Calculated properties

Within r2SCAN, the (111) surface plane of Ir-Cu compound IrCu (Fd-3m) is found to have a ΔE_ads of undissociated H2O at the r²SCAN level of -0.62 eV.
Within r2SCAN, the (111) surface plane of SnZn7Pt48Ni7Ca (F-43m) is found to have a ΔE_ads of undissociated H2O at the r²SCAN level of -0.67 eV.
Within r2SCAN, the (010) surface plane of Co-Ni compound Co2Ni9 (Cmcm) is found to have a ΔE_ads of undissociated H2O at the r²SCAN level of -0.48 eV.
The (10-11) surface plane of Ni-Pt compound Ni5Pt3 (R-3m) was studied in r2SCAN, where its ΔE_ads of undissociated H2O at the r²SCAN level equals -0.45 eV.
The (001) surface plane of K3Ni5ZnAs6 (potassium nickel zinc arsenide) (Imm2) was studied in r2SCAN, where its ΔE_ads of undissociated H2O at the r²SCAN level equals -0.68 eV.
The (111) surface plane of Cu2GaS3 (copper gallium sulfide) (Fdd2) was studied in r2SCAN, where its ΔE_ads of undissociated H2O at the r²SCAN level equals -0.88 eV.
The (001) surface plane of Co10Ge3Si7 (P2_1) was studied in r2SCAN, where its ΔE_ads of undissociated H2O at the r²SCAN level equals -0.21 eV.
The (001) surface plane of Ir4GaGe3 (iridium gallium germanide) (Pm) was studied in r2SCAN, where its ΔE_ads of undissociated H2O at the r²SCAN level equals -0.59 eV.
Within r2SCAN, the (0001) surface plane of W-Ru compound WRu3 (P6_3/mmc) is found to have a ΔE_ads of undissociated H2O at the r²SCAN level of -0.59 eV.
Within r2SCAN, the (0001) surface of CoRuCu (P3m1) is found to have a ΔE_ads of undissociated H2O at the r²SCAN level of -0.31 eV.
Within r2SCAN, the (0001) surface plane of Ta-Ru compound TaRu3 (P-6m2) is found to have a ΔE_ads of undissociated H2O at the r²SCAN level of -0.51 eV.
Within r2SCAN, the (112) surface plane of Ta-W-Pd compound TaW2Pd (P4_2/mmc) is found to have a ΔE_ads of undissociated H2O at the r²SCAN level of -1.11 eV.
The (0001) surface plane of Co-Ru-Pd compound CoRuPd (R-3m) was studied in r2SCAN, where its ΔE_ads of undissociated H2O at the r²SCAN level equals -0.53 eV.
Within r2SCAN, the (0001) surface of Nb2AuC (P-3m1) is found to have a ΔE_ads of undissociated H2O at the r²SCAN level of -0.28 eV.
The (001) surface of Hf3InGaN2 (P2/m) was studied in r2SCAN, where its ΔE_ads of undissociated H2O at the r²SCAN level equals -0.36 eV.
Within r2SCAN, the (100) surface plane of VMo3C3 (vanadium molybdenum carbide) (Pm-3m) is found to have a ΔE_ads of undissociated H2O at the r²SCAN level of -0.65 eV.
Within r2SCAN, the (001) surface plane of SnAuPt4CoCa (Pmmn) is found to have a ΔE_ads of undissociated H2O at the r²SCAN level of -0.77 eV.
The (010) surface plane of ScTi4N5 (scandium titanium nitride) (Immm) was studied in r2SCAN, where its ΔE_ads of undissociated H2O at the r²SCAN level equals -0.63 eV.
The (0001) surface plane of Hf3Si2N6 (R-3m) was studied in r2SCAN, where its ΔE_ads of undissociated H2O at the r²SCAN level equals -0.85 eV.
Within r2SCAN, the (130) surface plane of Ta3GaN (tantalum gallium nitride) (Cmcm) is found to have a ΔE_ads of undissociated H2O at the r²SCAN level of -0.80 eV.
Within r2SCAN, the (0001) surface plane of Co-Ru compound Co3Ru (P-6m2) is found to have a ΔE_ads of undissociated H2O at the r²SCAN level of -0.37 eV.
The (100) surface plane of AgNiCo4S8 (silver nickel cobalt sulfide) (F-43m) was studied in r2SCAN, where its ΔE_ads of undissociated H2O at the r²SCAN level equals -0.73 eV.
Within r2SCAN, the (110) surface plane of Cr3O5 (chromium oxide) (Cmcm) is found to have a ΔE_ads of undissociated H2O at the r²SCAN level of -1.09 eV.
Within r2SCAN, the (010) surface plane of Nb6AgTe (niobium silver telluride) (Cmcm) is found to have a ΔE_ads of undissociated H2O at the r²SCAN level of -0.37 eV.